{"compound": "GeSi7", "space_group": "C2/m", "system": "+1.5% biaxial strain in the (010) plane", "method": "HSE06@PBE", "calculated direct band gap [eV]": 1.137}
{"compound": "Ge2BiSb3Te8", "system": "sheet", "method": "revPBE", "calculated direct band gap [eV]": 0.552}